| compound | space group | theory | remark | enthalpy of formation [eV per atom] |
|---|---|---|---|---|
| tetragonal Ag$_{2}$SrSe$_{2}$ | I4/mmm, tetragonal | PET-OMAD-S+D3(BJ) (machine-learned potential) | - | -0.82 |
| tetragonal Ag$_{4}$CoFePd$_{6}$ | I4/mmm, tetragonal | r2SCAN | not the ground state | -0.09 |
| Ba4YLu3O10 | C2 | r2SCAN | - | -3.37 |
| cubic GaCu$_{2}$Zr | Fm-3m, cubic | WC | - | -0.32 |
| orthorhombic AuHgRbS$_{2}$ | Cmme, orthorhombic | r²SCAN+SOC | - | -0.63 |
| monoclinic MnCaTe$_{2}$O$_{8}$ | C2/m, monoclinic | r²SCAN+rVV10 | - | -1.57 |
| Lu2SbO2 | I4/mmm | MACE-MPA-0 (machine-learned potential) | - | -2.85 |
| orthorhombic RuTi$_{3}$ | Immm, orthorhombic | rVV10 | - | -0.39 |
| In2AlGaP2Sb2 | Pm, #6 | r²SCAN+D4 | - | -0.29 |
| tetragonal V$_{3}$TaCN$_{3}$ | P4mm, tetragonal | PBEsol | - | -0.98 |
| hexagonal PdPtLa$_{2}$P$_{2}$ | P-6m2, hexagonal | PBEsol | - | -1.38 |
| tetragonal MgCu$_{2}$GeSe$_{4}$ | I-42m, tetragonal | HSE06 | - | -0.63 |